Simulation summary

When Y₂GaP [#63] is calculated with r2SCAN, the bulk modulus is 79 GPa.

When Ni₅GaAl₂ [#139] is calculated with r2SCAN, the mean energy of a set of vacancies is 0.76 eV.

We ran PBEsol, at the ground state's structure on LaAg(CO₃)₂ [#15] and found that its estimated depth of Ce³⁺'s 5d level below the conduction band is 0.22 eV.

We ran r2SCAN on Ca₄Zr₄Ge₇BO₂₈ [#1] (remark: the magnetic order is undecided) and found that its net magnetic moment is 0.02 μB/atom.

When the (1 1 1) face of Mg₂AgAl [#225] is calculated with r2SCAN, the work function is 3.68 eV.

When Ba₂Ta₂O₇ [#71] is calculated with r2SCAN+rVV10, the shear modulus is 76 GPa and the Young's modulus is 190 GPa.

When PuNbO₄ [#15] is calculated with r2SCAN, the net magnetic moment is 0.00 μB/atom.

When BaSr₂Y₂Cu₂PtO₁₀ [#8] is calculated with HSE06, the calculated band gap is 3.51 eV.